PBEsol ΔSCF on r2SCAN geometries predicts that the F_i–Sb_Si complex in diamond cubic Si (charge 0, atom: Sb with 4 Si at 2.56 to 2.71 Å, part of the defect) (remark: such values missed their lab check, which had only other elements; one k-point can split like atoms by about 0.3 eV) has a Sb 3d BE shift referenced to the antimony-on-silicon defect with charge +1 of -0.63 eV.